Simulation summary

Q: What does r2SCAN meta-GGA give for Ca3Ni6Pd2Pt [R-3m]?
A: The E_f is -0.34 eV atom⁻¹.

Task: estimate the r2SCAN+rVV10 result for C3H5CdCl3N2 [C2/c].
Answer: E_f -0.47 eV atom⁻¹

Q: What does r2SCAN+rVV10 give for C4H9NOS2 [P-1]?
A: The E_f is -0.12 eV atom⁻¹.

Q: What does r2SCAN meta-GGA give for Hf2TaFe3 [P4/mmm]?
A: The E_f is -0.11 eV atom⁻¹.